Computed values

HSE06 on r2SCAN geometries run on amorphous-phase InGaZnO4, O atom (bonded to 1 In and 2 Ga at 1.85 to 2.10 Å) (the lower in coupling of 2 such), no defects, quench #2 (remark: such values missed their lab check; a learned potential made the glass) finished: quadrupole coupling C_Q of ¹⁷O = 5.34 MHz
HSE06-D3(BJ)//r2SCAN+rVV10 with a ωB97M-V cluster correction run on hydroxylated α-quartz SiO2(0001) (9.7 geminal silanols/nm²), etch step (*O)SiF3 + PF5(g) → *OPF4 + SiF4(g) (PF5 breaking the last Si-O back bond; once the site has reacted with 1 HF), 1.44 nm² surface cell (remark: r2SCAN+rVV10 missed its lab check on barriers; the saddle covers only part of the step) finished: activation barrier (from the adsorbed state) = 3.07 eV, transition-state energy (relative to the separated reactants) = 2.81 eV